thermal ALD of NbSi2 on Si-terminated NbSi2(10-12) from NbBr5, then SiH2I2, doses: 10 Pa for 2 s then 100 Pa for 10 s, with 5 s purges by a mean-field microkinetic model on r²SCAN+rVV10//rev-vdW-DF2 (worse than guessing on published processes) (remark: this model missed its lab check; some by-products' volatility is assumed; saturation is unsure, as dense layers rebuild the surface; etching, with solid Nb3Br8 favoured; that may be false, as this functional puts deposition too far uphill; the amount may depend on the film's assumed reach) => net number of Nb atoms deposited per unit area per cycle at 200 °C -1.1 atoms/nm², net number of Si atoms deposited per unit area per cycle at 200 °C -2.1 atoms/nm²